DFT results

compound; space group; functional; transverse speed of sound in a polycrystal [km/s]; elastic Debye temperature [K]
orthorhombic ordered Ga0.25Al0.75P0.75Sb0.25; #38; GFN1-xTB (tight binding); 3.088; 364.2
monoclinic ordered Sc0.5In0.5Zr2N3; #12; PET-OMat-S (machine-learned potential); 4.295; 616.7